Computed values

According to MS2, monoclinic Cd2HgSSeTe (space group No. 5) (remark: doubtful: it includes the strain energy of another functional's geometry) has a formation energy referenced to the Imm2 phases of Cd3SSeTe and Hg3SSeTe of -9.610 meV per atom.